First-principles data

BaLa$_{2}$Hg$_{3}$ in P4/mmm, keeping the CaLa$_{2}$Hg$_{3}$ lattice | DFT (PBEsol) | minimum optical phonon frequency ω$_{min}$ at the Γ point (imaginary modes negative): 44.99 1/cm
Al$_{4}$Si in I4/m | MACE-MPA-0 (machine-learned potential) | minimum optical phonon frequency ω$_{min}$ at the Γ point (imaginary modes negative): 146.6 1/cm
ScAsO$_{3}$ in R3m | SevenNet-0+D3(BJ) (machine-learned potential) | minimum optical phonon frequency ω$_{min}$ at the Γ point (imaginary modes negative): 143.0 1/cm
GeSi$_{5}$C$_{2}$ in Amm2 | DFT (r2SCAN) | minimum optical phonon frequency ω$_{min}$ at the Γ point (imaginary modes negative): 93.16 1/cm
rock salt GaTe in Fm-3m, +2.25% [001]/[110] shear strain | PET-MAD-S 1.6 (machine-learned potential) | minimum optical phonon frequency ω$_{min}$ at the Γ point (imaginary modes negative): 64.56 1/cm
MgScNi in I4mm | PET-OMat-S (machine-learned potential) | minimum optical phonon frequency ω$_{min}$ at the Γ point (imaginary modes negative): 178.5 1/cm
Sn$_{2}$Pt$_{2}$S$_{7}$Te in Cm | PET-MAD-S 1.6 (machine-learned potential) | minimum optical phonon frequency ω$_{min}$ at the Γ point (imaginary modes negative): 70.42 1/cm
Sn3Si5GeC3 in Cm, +3% biaxial strain in the (001) plane | PET-OMAD-S (machine-learned potential) | minimum optical phonon frequency ω$_{min}$ at the Γ point (imaginary modes negative): 96.63 1/cm
Sc$_{2}$SSe$_{2}$ in Immm | MACE-MPA-0 (machine-learned potential) | minimum optical phonon frequency ω$_{min}$ at the Γ point (imaginary modes negative): 90.56 1/cm
SnSSe in P-3m1 | HSE06+D3(BJ) | minimum optical phonon frequency ω$_{min}$ at the Γ point (imaginary modes negative): 30.72 1/cm
TiPd7 in Fm-3m | HISS | minimum optical phonon frequency ω$_{min}$ at the Γ point (imaginary modes negative): -90.69 1/cm
W$_{2}$IrRh in P4/mmm | DFT (PBEsol) | minimum optical phonon frequency ω$_{min}$ at the Γ point (imaginary modes negative): 115.6 1/cm | phonon-induced electrical resistivity parallel to the basal plane at 300 K: 7.009 micro-ohm cm | ρ$_{ph}$(300 K) along c: 9.083 micro-ohm cm | λ$_{ep}$: 0.332 | mean free path of electrons at 300 K: 12.82 nm
Nb$_{7}$Cu in P4/mmm | DFT (PBEsol) | minimum optical phonon frequency ω$_{min}$ at the Γ point (imaginary modes negative): 93.48 1/cm
Zn8SeTe7 in P3m1, -1% biaxial strain in the (10-10) plane | hybrid DFT (HSE06) | minimum optical phonon frequency ω$_{min}$ at the Γ point (imaginary modes negative): 20.88 1/cm
In$_{3}$Ga$_{2}$P$_{3}$As$_{2}$ in Imm2, +1% (001) biaxial strain | DFT (PBEsol) | minimum optical phonon frequency ω$_{min}$ at the Γ point (imaginary modes negative): 49.06 1/cm
Ti3TaNb2W3Al3 in Imm2, +1% biaxial strain in the (001) plane | DFT (PBEsol) | minimum optical phonon frequency ω$_{min}$ at the Γ point (imaginary modes negative): 74.51 1/cm